Simulation summary

compound, symmetry, case, method, remark, result
bare RuAl(110), -, "O atom (bonded to H, and to Al and 2 Ru of the surface) of intact adsorbed OH, coverage 1.00 per nm²", PBEsol ΔSCF on r2SCAN+rVV10 geometries, "its lab check passed, but had no case like this", O 1s XPS peak position on a Fermi-referenced binding-energy scale calibrated with one measured line 532.28 eV
"F–Xe pair (neutral atoms, isolated)", -, "lowest state found, head-on (180° c.m. scattering), c.m. energies", scalar-relativistic MP2, not checked against measurements, r_min(E = 1000 eV) 0.4919 Å; r_min(E = 3000 eV) 0.3239 Å
bare Cu(111), -, "(cyclopentadienyl)tris(dimethylamido)hafnium adsorbed on a full inhibitor layer of iodoethane (bound by EtI → C2H5* + I*; 2.7 per nm²), 1.48 nm² cell", transition-state theory on optB88-vdW//r2SCAN+rVV10, not checked against measurements; with estimated vibrations, Arrhenius E_des for intact molecular desorption at 250 °C 0.84 eV; log10(k_des/s⁻¹) for molecular desorption at 150 °C 9.1; log10(k_des/s⁻¹) for molecular desorption at 250 °C 11.0; log10(k_des/s⁻¹) for molecular desorption at 350 °C 12.3
breaking of the silicon-silicon bond in Si(OH)₃-SiH₃ (a molecular model of silicon) by the F⁻ ion in water, -, "1 further explicit water, etchant at 1 mol/L, associative path", LC-ωPBE-D3(BJ)/SMD//B3LYP-D4, "this method missed its lab check; the change with temperature is unreliable; with so few waters the separated reactants lie too high, so the etchant seems too reactive", log10(k_Eyring/s⁻¹) per bond at 80 °C with 1 mol/L etchant 8.4
bare Mo(110), -, "reaction OctPO3H2 → C8H18O3P* + H* (by O-H scission; OctPO3H2 = octylphosphonic acid), 1.54 nm² cell, gas at 10 Pa", transition-state theory on optB88-vdW//r2SCAN+rVV10, r2SCAN+rVV10 missed its lab check on sticking probabilities; crowded by its periodic images, "Arrhenius activation energy referenced to the adsorbed state at 250 °C 0.02 eV; log10 of the first-order rate constant for reaction of the adsorbed species, in s⁻¹, at 250 °C 12.6; log k_b (base 10, backward reaction, s⁻¹) at 250 °C -3.5; log10 of the reactive sticking coefficient at 250 °C 0.0"
an isolated pair of neutral Rb and I atoms, -, "lowest electronic state found, head-on collision, by centre-of-mass energy", scalar-relativistic r2SCAN, not checked against measurements, r_min(E = 1 eV) 2.261 Å; r_min(E = 3 eV) 2.154 Å; r_min(E = 10 eV) 1.925 Å; r_min(E = 30 eV) 1.615 Å; r_min(E = 100 eV) 1.259 Å; r_min(E = 300 eV) 0.959 Å
gas-phase dissociative electron attachment e⁻ + Ga(NEt2) → Ga⁻ + NEt2, -, -, r2SCAN-D4//ωB97X-D3(BJ), not checked against measurements; an atom's spin-orbit lowering may be too small, thermodynamic energy threshold E_thr at 0 K 2.55 eV
α-aluminum oxide, -, Sb atom occupying an Al lattice site, r2SCAN with HSE06 band edges, the host's gap may be too narrow, (0/+2) level relative to the valence band maximum 4.23 eV; (0/+2) level's depth below the conduction band minimum 3.88 eV
Cl⁻ + MoBr₂⁺ ion-pair channel of gas-phase MoClBr₂ under electron impact, -, -, ωB97M-V//ωB97X-D3(BJ), not checked against measurements, thermodynamic energy threshold E_thr at 0 K 8.84 eV
otherwise bare Si(001)-(2×1), -, "reaction GaCl2* → GaCl* + Cl* (decomposition of an adsorbed fragment; the group's Cl moves to a surface Si atom that is three or more bonds from its site, and its Ga atom bonds to a surface Si atom that is two bonds from its site) at the two atoms of one dimer (Si-GaCl2 and Si-Cl), 2.36 nm² simulation cell", r2SCAN+rVV10, the reference surface isn't in its lowest form, zero-point correction to the activation barrier (from an intermediate) -0.01 eV
zinc-blende GaP, F-43m, O on P's site, DD-RSH-CAM, this method missed its lab check on levels, "ZPL (h⁺ capture at q = 0) 1.42 eV; reorganisation energy λ for hole capture by a centre of charge 0 0.38 eV; average vibrational quantum for hole capture by a center of charge 0 20 meV; Huang–Rhys factor S (lower bound, hole capture, q = 0) 19.2; classical barrier for nonradiative hole capture in charge state 0 0.72 eV; photoluminescence peak energy for radiative recombination of a valence-band hole with the defect in charge state 0 1.04 eV"
amorphous indium gallium oxide with an atomic In:Ga ratio of 1:5, -, "In atom (bonded to 6 O at 2.09 to 2.54 Å), quenched sample no. 1, free of defects", r2SCAN with semicore states, "such values missed their lab check, which had only other elements; a learned potential made the glass; the sign means little, as η is near 1", ¹¹⁵In quadrupolar coupling constant C_Q -179 MHz